Calculated properties

rev-vdW-DF2 run on AlH(CH3)2* dissociation to AlH(CH3)* and CH3* on Al-precovered, Al-terminated Al3Ti(110) (17.1 added atoms/nm²), 1.4 nm² surface supercell (remark: this method missed its lab check on clean surfaces' barriers; the barrier may be too high, as the path starts above the reactants' lowest state; the clean surface's value is doubtful) finished: change in apparent activation energy relative to the clean surface, both measured from the gas phase = 0.67 eV
r²SCAN run on HfO4Si in I4_1/amd, pair made of a vacancy on the O sublattice and N on the O site (V_O–N_O), charge +3, atom: N with 1 O at 1.57 Å, 1 Si at 1.81 Å and 2 Hf at 2.24 to 2.34 Å, part of the defect finished: net Bader charge on N in the ground state = -1.11 e
HSE run on interstitial O near the interface of amorphous HfO2 on amorphous Al2O3, 4.4 Å into the amorphous HfO2 from interface 2, bonded to 1 Hf + 2 O at charge +2, bonded to 3 Hf at charge -2 (remark: one site in one model) finished: net spin moment, q = -2 = 0.00 μB, nearest-neighbour distance of the O atom (O–Hf), q = -2 = 2.100 Å, IAO charge on the oxygen atom (q = -2) = -0.81 e
r²SCAN run on amorphous In-Ga-Zn oxide (In:Ga:Zn = 2:1:2), In atom (bonded to 5 O; 2.78 Å from the defect) at an O vacancy holding one H (charge +1; as H on metal; the missing O was bonded to 1 In and 3 Zn; nearest metals Zn at 1.9 Å, Zn at 2.3 Å, Zn at 2.5 Å, In at 2.8 Å and Zn at 3.8 Å) (remark: such values missed their lab check, which had only other elements; a learned potential made the glass; the sign means little, as η is near 1) finished: ¹¹⁵In nuclear quadrupole coupling constant (C_Q) = 328 MHz, quadrupolar asymmetry = 0.94
r2SCAN+rVV10 run on FE PbZr0.5Ti0.5O3 (tetragonal, P4mm, (001) orientation) contacted on both sides by TiC(001) electrodes shorted together, 16 cation planes thick, ending in (Zr,Ti)O2 below and PbO above, ordered alloy, rock-salt TiC strained to fit the film, abrupt single-domain model, polarized toward the top interface (remark: not checked against measurements; the electrode is strained by up to 7.7%) finished: out-of-plane strain at the film center relative to bulk with the same in-plane lattice parameters = -0.8 %
HSE run on HfO4Zr in Cmmm, K on the Zr site (K_Zr), using elemental reference phases for the atomic chemical potentials (remark: a hybrid suits this metal reservoir poorly; not checked against measurements) finished: formation energy with the Fermi level at midgap = 8.83 eV, favoured charge state with the Fermi energy at the middle of the band gap = -3 e, E_form at the VBM (q = +1) = 12.82 eV, E_form at the VBM (q = 0) = 13.66 eV, E_form at the VBM (q = -3) = 16.86 eV
binary-encounter-Bethe (BEB) theory on G0W0 levels//ωB97X-D3(BJ) run on gaseous SiF2(OMe), name: difluoro(methoxo)silicon (remark: this method missed its lab check) finished: peak value of the total electron ionisation cross-section Q_ion = 9.23 Å²
HSE run on cubic O3Y2 in Ia-3, vanadium on the Y site, charge -1, spin 3/2, on the Y site with 6 O at a mean 2.28 Å, about S6 symmetry, nucleus: Y with 6 O at 2.23 to 2.33 Å, 3.45 Å from the atom with the most spin, mean of 6 alike finished: Voronoi spin population of the atom = 0.001 electrons, d-orbital spin population in the atom's PAW sphere = 0.001 electrons, f component of the site's PAW-sphere spin magnetisation = 0.001 electrons
PBEsol on HSE06 geometries run on bixbyite In2O3 in Ia-3, vanadium on the In site, charge 0, spin 1, on the In site with 6 O at a mean 2.19 Å, about C2 symmetry, nucleus: In with 6 O at 2.12 to 2.25 Å, 3.35 Å from the atom with the most spin, mean of 2 alike (remark: the isotropic part lacks core polarization) finished: ¹¹⁵In isotropic hyperfine constant = 109 MHz, b(¹¹⁵In) (A∥ = a + 2b) = 0.78 MHz
harmonic transition-state theory on optB88-vdW//rev-vdW-DF2 run on reaction RuCp2* + H* → Ru(Cp)* + CpH* on Ru(10-15) precovered with 11.8 H per nm², 1.69 nm² surface supercell (remark: the same calculation in rev-vdW-DF2 missed its lab check on clean surfaces' barriers; an adsorbate's ring lies on the surface, and has nearly left its metal; the barrier may be far too high, as the path may not begin at the reactant's lowest pose; the barrier may be too low, as DFT didn't follow the whole path; DFT didn't follow the whole path; may be too fast, as any rise to the separated fragments isn't counted) finished: log10 of the forward reaction rate per site in s⁻¹ at unit coverages and 200 °C = -2.4, log10 of the forward reaction rate per site in s⁻¹ at unit coverages and 300 °C = 0.5, log10 of the forward reaction rate per site in s⁻¹ at unit coverages and 400 °C = 2.5
r2SCAN+rVV10 run on H-saturated Si(100)-2×1 (two H per dimer, one on each Si), band of the symmetric C-H stretch of CH3 bonded to O (2 modes per cell) at the reacting site after the step Si-H* + SiPh(OMe)3 → Si-SiPh(OMe)2* + MeOH, 1.2 nm² supercell (remark: not checked against measurements; the product may have lower forms) finished: integrated IR absorption intensity per cell, polarised along the surface normal = 26 km/mol
HSE06 on r2SCAN geometries run on am-Ga2O3, O atom (bonded to 3 Ga at 1.82 to 1.98 Å), pristine, quenched model 8 (remark: such values missed their lab check; a learned potential made the glass) finished: ¹⁷O quadrupolar coupling constant C_Q = 5.92 MHz